Calculated properties

InBiTeSe (P3m1), 3 + 3 superlattice; HSE06; formation energy: -0.3 eV/atom